Computed values

Calculations on cubic KBr(100) covered by cubic LaPt2(111) with r2SCAN+rVV10 (remark: this method failed a lab check: work of separation) yield a W_sep of 0.554 J m⁻².
With r2SCAN+rVV10 with HSE06 band edges, we obtain for Fm-3m CoSi2(111) on P21/c HfO2(10-1) (remark: this method failed a lab check: a barrier's change between two metals on one substrate) an n-type SBH of 1.68 eV and a p-type SBH of 3.98 eV.
With r2SCAN+rVV10, we obtain for orthorhombic Bi2TeO6(010) covered by rhombohedral LaAlO3(01-12), fit 2 a shortest film–substrate distance of 2.12 angstrom.
With r2SCAN+rVV10, we obtain for orthorhombic PdP2O6(010) covered by cubic KZnF3(100), fit 2 a shortest film–substrate distance of 2.03 angstrom.
With r2SCAN+rVV10, we obtain for orthorhombic NiSi(001) covered by hcp Os(10-11) a W_sep of 4.52 J m⁻², a shortest film–substrate distance of 2.31 angstrom and a contact potential difference Φ(Os) − Φ(NiSi) of 0.842 eV.
Calculations on Pm-3m HoRh(100) on Fm-3m CaO(100), fit 2 with r2SCAN+rVV10 with HSE06 band edges (remark: this method failed a lab check: a barrier's change between two metals on one substrate; 4f levels left out) yield an n-type SBH of 1.82 eV and a p-type SBH of 3.49 eV.
With r2SCAN+rVV10, we obtain for corundum-type Mg4Nb2O9(0001) covered by bcc Mo(111) a shortest film–substrate distance of 2.12 angstrom and an interface dipole of 1.36 eV.
With r2SCAN+rVV10 with HSE06 band edges, we obtain for cubic LiBr(110) grown on orthorhombic Ag2GeS3(100) a valence band step from Ag2GeS3 to LiBr of -1.12 eV and a conduction band step from Ag2GeS3 to LiBr of 3.39 eV.